1. the reaction Al(CH3)2* → Al(CH3)* + CH3* on Ru(10-15): harmonic transition-state theory on RPBE//rev-vdW-DF2 log10 of the forward rate constant in s⁻¹ (200 °C) 12.7, log10 of the forward rate constant in s⁻¹ (300 °C) 12.7, log10 of the forward rate constant in s⁻¹ (400 °C) 12.7, log10 of the backward rate constant in s⁻¹ (300 °C, per site at unit coverages) 5.5
2. surface reaction Al(CH3)3(ads) + MoO2Br2(ads) → Al(CH3)3Br(ads) + MoO2Br(ads) on Mo(111): harmonic transition-state theory on optB88-vdW//rev-vdW-DF2 (remark: the same calculation in rev-vdW-DF2 missed its lab check on barriers; close to its periodic image, so may depend on the cell's size; a much lower path may exist; only an estimate, as no saddle converged; further bonds break past the saddle) log10 of the forward rate constant in s⁻¹ (200 °C, per site at unit coverages) -13.3, log10 of the forward rate constant in s⁻¹ (300 °C, per site at unit coverages) -8.7, log10 of the forward rate constant in s⁻¹ (400 °C, per site at unit coverages) -5.5, log10 of the backward rate constant in s⁻¹ (300 °C, per site at unit coverages) 0.7